DFT results

* HfN (hafnium nitride) in Fm-3m, P at a vacancy trap on the N sublattice, P in 6-fold Hf coordination: r2SCAN meta-GGA (remark: rough, from a coarse k-mesh) Ω_rel 12.0 Å3
* Re (rhenium) in P63/mmc, unsupported nanowire of diameter 0.65 nm with its axis along [0001], made, 10 atoms in one repeat length: PBEsol on rescaled r²SCAN geometries (remark: this method missed its lab check on elements' work functions) work function Φ 4.37 eV
* chlorinated monoclinic HfO2(-111), with 2.3 terminal Cl and 6.9 bridging Cl per nm², surface Hf atom (bonded to 4 O and 3 Cl, and to F of the adsorbate; 2.0 Å below the adsorbate-free surface's top heavy atom) beside reacted HF (split into F (on Hf) and H (on Cl)), coverage 0.76 per nm²: PBEsol ΔSCF on r²SCAN+rVV10 geometries (remark: its lab check passed, but had no case like this; its calibration, in a metal, may not carry over; other products may be lower; less sure for a transition metal in a compound) Hf 4f7/2 BE (vs. E_vac of the adsorbate-free surface, one-point calibration to experiment) 23.00 eV
* short-circuited RhAl(001)/Al0.67Sc0.33N(0001)/RhAl(001) capacitor with a wurtzite film and Rh-terminated electrodes, 8 cation planes thick, ordered alloy with zigzag chains of the rarer cation, CsCl-type RhAl strained to fit the film, abrupt single-domain model, polarized from bottom to top, with one N moved from the film's outermost layer into the electrode at the top interface, one per 83 Å², neutral cell: r²SCAN+rVV10 (remark: not checked against measurements; the electrode is strained by up to 5.3%) net energy of relocating that N atom into the electrode 4.51 eV, Bader electron transfer ΔN (defect → bottom-electrode atoms) -0.15, defect-to-top-electrode electron transfer (Bader, electrode atoms only) -0.57, Bader charge of the displaced N -2.06 e, depth of the moved N beyond the electrode's first metal plane 1.30 Å
* surface reaction TaCl5* → TaCl4* + Cl* on aluminum-terminated Al3Ta(110) precovered with 3.6 CH3CH(CH2)CH3/nm², in-plane cell area 1.4 nm²: rev-vdW-DF2 (remark: this method missed its lab check on clean surfaces' barriers; the layer rearranges into a higher form than its reference, and a lower one may exist) activation energy from the adsorbed reactant 0.32 eV, transition-state energy relative to the gas-phase reactant -0.13 eV, difference in gas-referenced transition-state energy between the covered and clean surfaces (covered − clean) 1.89 eV
* Zn2SnO4 (P4122) with Ga on 3.12% of the Zn sites (7.7×10²⁰ cm⁻³), periodic array of neutral dopants, site beside 6 O, at the undoped r2SCAN lattice, site symmetry 2, no spin-orbit coupling: TASK on r²SCAN geometries (remark: not checked against measurements; another form is close in energy, and other methods may prefer it) penetration of the Fermi level into the conduction band of the impurity-free host with as many electrons in a uniform positive background 0.893 eV
* gas-phase ion-pair formation e⁻ + V(NMe2)3 → V(NMe2)2⁻ + NMe2⁺ (rearranged) + e⁻: B2GP-PLYP-D3(BJ)//ωB97X-D3(BJ) (remark: not checked against measurements; a ground state's spin is unsure) thermodynamic threshold energy at 0 K 8.64 eV
* amorphous InGaZnO_x (In/Ga/Zn molar ratio 3/1/1), H atom (neighbours Zn at 1.61 Å (which has 3 O), In at 1.86 Å (4 O); nearest O at 2.13 and 2.73 Å) at interstitial H (charge -1; as H on metal; nearest metals Zn at 1.6 Å, In at 1.9 Å, In at 3.0 Å, In at 3.4 Å and In at 3.5 Å): r2SCAN meta-GGA (remark: such values missed their lab check, which had only other elements; a learned potential made the glass; usually not the lowest form at this charge) ²H C_Q 0.072 MHz, quadrupolar asymmetry parameter ηQ 0.37